First-principles data

Within TASK on r2SCAN geometries, ZnTe:Li (F-43m, N_Li = 5.6×10²⁰ cm⁻³, 3.12% of Zn sites) (neutral dopants in a periodic supercell, lattice constants fixed at the undoped r2SCAN+rVV10 values, without SOC) (remark: the same calculation in HSE06 missed its lab check) is found to have a theoretical band gap change of the undoped host at the same hole concentration in a jellium background of 0.012 eV, an increase in the absorption threshold energy on adding the same number of holes to the undoped host in jellium of 0.293 eV, an optical effective mass for the same hole doping modelled by a uniform neutralising background instead of dopants of 0.520 mₑ and an unscreened plasma energy of the undoped host at the same hole concentration with a jellium background of 1.21 eV.
Within r2SCAN on r2SCAN+rVV10 geometries, 2H-WS2 (P63/mmc) with I on 6.25% of the S sites (2.3×10²¹ cm⁻³) (bulk layered crystal, periodic array of neutral dopants, at the undoped r2SCAN+rVV10 lattice, no spin-orbit coupling) (remark: the same calculation in HSE06 missed its lab check) is found to have a theoretical Δ(EC − EV) of the pristine host with the same density n of jellium-compensated electrons of -0.011 eV.